r2SCAN+U run on FeSnF4 (C2/c) finished: average volume per atom = 14.3 Å^3/atom
r2SCAN+rVV10 run on C12H12N2O2S2 (P-1) finished: average volume per atom = 9.7 Å^3/atom
r²SCAN run on Rb3CuGe4 (Pmmn) finished: average volume per atom = 32.0 Å^3/atom
r2SCAN+rVV10 run on K2Cu2GeBr6 (C2/m) finished: average volume per atom = 29.5 Å^3/atom
r²SCAN run on Ca6PdIn5 (Immm) finished: average volume per atom = 27.1 Å^3/atom
r²SCAN run on NaMg2AlF8 (Cmmm) finished: average volume per atom = 11.0 Å^3/atom
r2SCAN+rVV10 run on C18H30O2 (P-1) finished: average volume per atom = 7.8 Å^3/atom
r2SCAN+rVV10 run on Sr10Bi4O3 (I4/mmm) finished: average volume per atom = 29.0 Å^3/atom
r²SCAN run on Sc2ZrIr3 (Cmmm) finished: average volume per atom = 17.1 Å^3/atom
r2SCAN+rVV10 run on RbCd4P3 (R-3m) finished: average volume per atom = 24.9 Å^3/atom
r2SCAN+rVV10 run on C16H18N2Zn (P-1) finished: average volume per atom = 9.4 Å^3/atom
r²SCAN run on Ti2VSi2 (P4/mbm) finished: average volume per atom = 14.5 Å^3/atom